First-principles data

compound & symmetry & case & functional & result \\
\hline
Sc$_{11}$Cu$_{4}$Al$_{9}$ & Cmmm & - & r2SCAN, harmonic & frequency of the lowest-lying optic mode at the Brillouin-zone centre (r²SCAN, imaginary taken as negative) 84 cm⁻¹; frequency of the top phonon branch at Γ at the r2SCAN level, ignoring LO-TO splitting 331 cm⁻¹; lowest phonon frequency at cell-doubling wave vectors from r2SCAN (negative values denote imaginary modes) -46 cm⁻¹; wavenumber of the largest imaginary mode at the r²SCAN level (written as negative, 0 if absent) -46 cm⁻¹; upper limit of the r2SCAN phonon spectrum 343 cm⁻¹ \\
AgZnGaSe$_{3}$ & Cm & - & r2SCAN+rVV10, harmonic & frequency of the lowest-lying optic mode at the Brillouin-zone centre (r²SCAN, imaginary taken as negative) 32 cm⁻¹; frequency of the top phonon branch at Γ at the r2SCAN level, ignoring LO-TO splitting 271 cm⁻¹; lowest phonon frequency at cell-doubling wave vectors from r2SCAN (negative values denote imaginary modes) 24 cm⁻¹; wavenumber of the largest imaginary mode at the r²SCAN level (written as negative, 0 if absent) 0 cm⁻¹; upper limit of the r2SCAN phonon spectrum 289 cm⁻¹; average phonon frequency ⟨ω⟩ calculated with r2SCAN 145 cm⁻¹ \\
γ-CuTi-type TiAg & - & - & r2SCAN, harmonic & frequency of the lowest-lying optic mode at the Brillouin-zone centre (r²SCAN, imaginary taken as negative) 92 cm⁻¹; frequency of the top phonon branch at Γ at the r2SCAN level, ignoring LO-TO splitting 302 cm⁻¹; lowest phonon frequency at cell-doubling wave vectors from r2SCAN (negative values denote imaginary modes) 55 cm⁻¹; wavenumber of the largest imaginary mode at the r²SCAN level (written as negative, 0 if absent) 0 cm⁻¹; upper limit of the r2SCAN phonon spectrum 304 cm⁻¹; average phonon frequency ⟨ω⟩ calculated with r2SCAN 166 cm⁻¹ \\
MnFe$_{4}$Si$_{3}$ & Amm2 & - & r2SCAN, harmonic & frequency of the lowest-lying optic mode at the Brillouin-zone centre (r²SCAN, imaginary taken as negative) 49 cm⁻¹; frequency of the top phonon branch at Γ at the r2SCAN level, ignoring LO-TO splitting 463 cm⁻¹; lowest phonon frequency at cell-doubling wave vectors from r2SCAN (negative values denote imaginary modes) -124 cm⁻¹; wavenumber of the largest imaginary mode at the r²SCAN level (written as negative, 0 if absent) -124 cm⁻¹; upper limit of the r2SCAN phonon spectrum 463 cm⁻¹ \\
Ca5V3O13 & P63/m & - & harmonic phonons (r2SCAN, with PBEsol+U's Born charges) & frequency of the lowest-lying optic mode at the Brillouin-zone centre (r²SCAN, imaginary taken as negative) 26 cm⁻¹; frequency of the top phonon branch at Γ at the r2SCAN level, ignoring LO-TO splitting 949 cm⁻¹; lowest phonon frequency at cell-doubling wave vectors from r2SCAN (negative values denote imaginary modes) 43 cm⁻¹; wavenumber of the largest imaginary mode at the r²SCAN level (written as negative, 0 if absent) 0 cm⁻¹; upper limit of the r2SCAN phonon spectrum 949 cm⁻¹; average phonon frequency ⟨ω⟩ calculated with r2SCAN 363 cm⁻¹ \\
monoclinic lithium metastannate & C2/c & element: Li & r2SCAN, harmonic & frequency of the lowest-lying optic mode at the Brillouin-zone centre (r²SCAN, imaginary taken as negative) 63 cm⁻¹; frequency of the top phonon branch at Γ at the r2SCAN level, ignoring LO-TO splitting 645 cm⁻¹; lowest phonon frequency at cell-doubling wave vectors from r2SCAN (negative values denote imaginary modes) 44 cm⁻¹; wavenumber of the largest imaginary mode at the r²SCAN level (written as negative, 0 if absent) 0 cm⁻¹; upper limit of the r2SCAN phonon spectrum 682 cm⁻¹; average phonon frequency ⟨ω⟩ calculated with r2SCAN 349 cm⁻¹ \\
cubic pyrochlore calcium pyrotantalate & - & element: Ca & r2SCAN, harmonic & frequency of the lowest-lying optic mode at the Brillouin-zone centre (r²SCAN, imaginary taken as negative) 53 cm⁻¹; frequency of the top phonon branch at Γ at the r2SCAN level, ignoring LO-TO splitting 911 cm⁻¹; lowest phonon frequency at cell-doubling wave vectors from r2SCAN (negative values denote imaginary modes) 51 cm⁻¹; wavenumber of the largest imaginary mode at the r²SCAN level (written as negative, 0 if absent) 0 cm⁻¹; upper limit of the r2SCAN phonon spectrum 918 cm⁻¹; average phonon frequency ⟨ω⟩ calculated with r2SCAN 340 cm⁻¹ \\